Simulation summary

When Gd₂Te₃ (R3̄, no. 148) is calculated with r2SCAN+rVV10, the highest magnetic moment on any atom is 7.03 μ_B, the net magnetization is 0.44 T and the energy change from FM to the most stable non-FM ordering is -2 meV per magnetic atom.
We ran r2SCAN meta-GGA on Lu₂Se₃ (Pnma, no. 62) and found that its incompressibility is 74 GPa.
We ran r2SCAN meta-GGA on Mo₅SiB₂ (I4/mcm, no. 140) and found that its net spin moment is 0.00 μB per atom.
When FeBe₃RbF₉ (P6̄, no. 174) is calculated with r2SCAN meta-GGA, the D_calc is 2.93 g/cm³ and the atomization energy per atom is 4.95 eV atom⁻¹.
When CePt2Al2 (P4/nmm) is calculated with r2SCAN meta-GGA, the D_calc is 10.20 g/cm³, the decomposition energy ΔEd (compound minus competing phases) is -25 meV per atom, the atomization energy per atom is 5.68 eV atom⁻¹ and the DOS at the Fermi level is 0.78 per eV per atom.
We ran r2SCAN meta-GGA on AlNaK₂P₂ (Ibam, no. 72) and found that its G-modulus is 18 GPa and its E-modulus is 45 GPa.
When OsMg₃H₆ (Cmc2₁, no. 36) is calculated with r2SCAN meta-GGA, the formation enthalpy is -0.33 eV atom⁻¹.
When Co₄TaTiGe₂ (P4/mmm, no. 123) is calculated with r2SCAN meta-GGA, the highest magnetic moment on any atom is 1.32 μ_B, the net magnetization is 0.58 T, the Fermi-level spin polarization magnitude is 100 % and the energy change from FM to the most stable non-FM ordering is 137 meV per magnetic atom.
We ran r2SCAN+rVV10 on Tl₈Rb₂S₅ (C2/m, no. 12) and found that its D_calc is 6.88 g/cm³, its decomposition energy ΔEd (compound minus competing phases) is 29 meV per atom and its atomization energy per atom is 2.97 eV atom⁻¹.
We ran r2SCAN meta-GGA on D023 Al₃Ti and found that its D_calc is 3.44 g/cm³, its decomposition energy ΔEd (compound minus competing phases) is -69 meV per atom, its atomization energy per atom is 4.31 eV atom⁻¹ and its DOS at the Fermi level is 0.32 per eV per atom. Experimentally, Al3Ti (D0_22, I4/mmm) has a density of 3.369 g/cm³.
When As₂O₃ (Pnma, no. 62) (no spin) is calculated with r2SCAN meta-GGA, the D_calc is 4.18 g/cm³ and the atomization energy per atom is 3.98 eV atom⁻¹. Experimentally, As2O3 (cubic, Fd-3m) has a density of 3.87 g/cm³. Experimentally, As2O3 (phase not stated) has a cohesive energy of 4.16 eV per atom (heats of formation).
We ran the Bethe-Salpeter equation (on r2SCAN's bands) on AcNbO4 (I41/a) and found that its BSE binding energy of the lowest singlet exciton is 1.384 eV, its energy of the first bright exciton relative to the lowest singlet exciton is 209 meV, its total oscillator strength of the first bright excitonic transition is 0.35 per nm³, its lowest bright exciton oscillator strength for optimally polarised light is 1.1 per nm³ and its ΔEST is 168.4 meV.
We ran r2SCAN+U on ZrCdF₆ (Fm3̄m, no. 225) and found that its net spin moment is 0.00 μB per atom.
When V2Mn4BeB2 (I4/mcm) is calculated with r2SCAN meta-GGA, the net spin moment is 0.00 μB per atom.
When Ni₄FeZr (F4̄3m, no. 216) is calculated with r2SCAN meta-GGA, the formation enthalpy is -0.26 eV atom⁻¹.
We ran r2SCAN meta-GGA on CoZr₂H₅ (I4cm, no. 108) and found that its highest magnetic moment on any atom is 0.96 μ_B, its net magnetization is 0.21 T, its Fermi-level spin polarization magnitude is 15 % and its energy change from FM to the most stable non-FM ordering is 13 meV per magnetic atom.